Calculated properties

We ran vdW-DF2 on WMoO2S2 in P-6m2 (remark: without LO-TO splitting) and found that its maximum zone-center phonon frequency (no LO-TO splitting) is 623 cm-1.
We ran PBE on KNaTaNbO6 in Pmmm (remark: without LO-TO splitting) and found that its maximum zone-center phonon frequency (no LO-TO splitting) is 864 cm-1.
We ran PBE on ordered TiSi0.5Ge0.5 in P2/m (under biaxial strain of +1.5% in the (001) plane) (remark: without LO-TO splitting) and found that its maximum zone-center phonon frequency (no LO-TO splitting) is 324 cm-1.
We ran PET-OMat-S (machine-learned potential) on Mo4AlSe8 in F-43m (remark: without LO-TO splitting) and found that its maximum zone-center phonon frequency (no LO-TO splitting) is 348 cm-1.